DFT results

According to r2SCAN+rVV10, NaHg2InBr4 (P1, triclinic) has a theoretical VBM–CBM gap of 2.5 eV.